Formula & Symmetry & Case & Theory & Result \\
\hline
KGeF3 & P21/m & neutral K interstitial, 30-atom cell & DFT-PBEsol & total spin moment m$_s$ of the cell 1 Bohr magnetons; largest local magnetic moment (spin contribution) 0.032 Bohr magnetons \\
tetragonal Co$_8$MoW$_2$Nb & P-4m2, #115 & neutral Co-site vacancy ($\mathrm{V_{Co}}$) (site 2 of 2), supercell of 24 atoms & DFT-r2SCAN & density of states N(E) averaged over approximately E$_F$ ± 0.4 eV 1.052 states/eV per atom; near-E$_F$ spin polarization -23.98 %; total spin moment m$_s$ of the cell 29.22 Bohr magnetons; largest local magnetic moment (spin contribution) 1.893 Bohr magnetons \\